First-principles data

Formula  System  Method  Remark  Binding energy (positive if bound) relative to interstitial H 4.3 Å into the β-Ga2O3 (Fermi level at the VBM of β-Ga2O3) [eV]  Binding energy (positive if bound) relative to interstitial H 4.3 Å into the β-Ga2O3 (Fermi level at mid-gap of β-Ga2O3) [eV]  Binding energy (positive if bound) relative to interstitial H 4.3 Å into the β-Ga2O3 (Fermi level at the CBM of β-Ga2O3) [eV]
Sn on Ga's site with added H near the interface of amorphous Al2O3 on β-Ga2O3(-201)  2.3 Å on the β-Ga2O3 side of interface 1  HSE06  one site in one model; its depth differs with its charge; not checked against measurements  -0.28  -0.28  -0.28